Computed values

When a full inhibitor layer of trichloro(propyl)silane (bound by Si(nPr)Cl3 → SiC3H7Cl2* + Cl*) on pristine (100) surface of TiN (lateral cell area 1.78 nm², 1.7 molecules per square nanometre) is calculated with r2SCAN+rVV10 (remark: its electronic state is in doubt), the ⟨d(Si–Ti)⟩ for bonds to the surface is 2.62 Å, the ⟨d(Cl–Ti)⟩ for bonds to the surface is 2.66 Å, the mean Bader charge of the largest adsorbed fragment of a molecule is -0.54 e and the change in cell dipole moment relative to the uninhibited surface, positive with the positive end outward is -1.52 e Å.